Computed values

Formula; Space group; Case; Functional; Remark; Result
2H-molybdenum(IV) sulfide; P6₃/mmc; Cu replacing Mo, 25% Cu substitution; r2SCAN+D3(BJ); -; "a 3.190 Å; cell parameter along the c axis 12.14 Å; average nearest-neighbor distance at the 6-coordinate dopant site 2.298 Å; change in average atomic volume -0.357 %"
Ba₅NbN₄F₂; Amm2; C replacing N (4-fold site), 1-in-16 replacement; HSE; -; density of states within about 0.4 eV of the Fermi energy 0.144 states/eV per atom
Ti2SiAsTe2; -; neutral Te vacancy in a sheet, 24-atom cell; GGA-PBEsol; doubtful; workfunction 4.6 eV
TiVMo2N4; P3m1; (11-20) surface, 4.2 Å film; HSEsol+SOC; doubtful: it includes the strain energy of another functional's geometry; surface energy σ 2.8 J m⁻²